Calculated properties

When a sheet of MgMn2O8 (P-3m1) (1 layer) is calculated with HSE06+D3 (remark: doubtful), the CBM effective mass is 4.88 m₀. When Cl at the S position (Cl<sub>S</sub>) (site 2 of 4) in NbWV<sub>2</sub>S<sub>8</sub> (Imm2) (substitution level 1/16) is calculated with PET-OMat-S (machine-learned potential) (remark: doubtful: it includes the strain energy of another functional's geometry), the energy of substitution is -0.7 eV. When the (100) surface of CaMgGa3 (I-4m2) (8.5 Å film) is calculated with HSE06 (remark: doubtful), the electronic density of states near the Fermi level (within about 0.2 eV) is 0.301 states/eV per atom. We ran EV93 on Ag<sub>2</sub>AlBS<sub>4</sub> (C2) and found that its 50th-percentile optical transition energy is 6.330 eV. We ran r2SCAN on Sn at the In position (Sn<sub>In</sub>) (site 2 of 2) in In<sub>2</sub>Ga<sub>6</sub>AsSb<sub>7</sub> (P1) (substitution level 1/6) (remark: doubtful) and found that its energy of substitution is 0.8 eV. When a (11-20)-oriented film of SrAlSiH (t ≈ 8 Å, outermost H atoms replaced with Br) is calculated with mBEEF, the E<sub>vac</sub> − E<sub>CBM</sub> is 3.7 eV. We ran PET-OMat-S+D3(BJ) (machine-learned potential) on the (10-10) surface of Rb<sub>2</sub>LiCrBr<sub>6</sub> (P-3m1) (thickness t = 12.6 Å) and found that its surface energy σ is 0.2 J/m². When the (100) surface of Ti<sub>2</sub>Fe (I4/mmm) (thickness t = 8.9 Å) is calculated with r2SCAN (remark: doubtful), the electronic density of states near the Fermi level (within about 0.2 eV) is 0.891 states/eV per atom, the spin polarization P close to the Fermi level is 1.84 % and the largest atomic spin magnetic moment is 3.089 Bohr magnetons. When the (010) surface of Cs<sub>2</sub>Cd<sub>2</sub>SPo<sub>2</sub> (C2/m) (thickness t = 9.4 Å) is calculated with r2SCAN+rVV10 (remark: doubtful: it includes the strain energy of another functional's geometry), the surface energy σ is 0.4 J/m². We ran PBEsol on the (110) surface of SnPtS2Te2 (Imm2) (10.8 Å film) and found that its E<sub>vac</sub> − E<sub>CBM</sub> is 4.8 eV. We ran r2SCAN on Zr<sub>2</sub>S<sub>3</sub> (P-31c) and found that its cell parameter a is 6.267 angstrom and its c is 12.40 angstrom. We ran PBEsol on Hf at the Ti position (Hf<sub>Ti</sub>) in TiSiC<sub>2</sub> (Pmc2<sub>1</sub>) (substitution level 1/8) and found that its calculated HOMO-LUMO gap is 0.000 eV.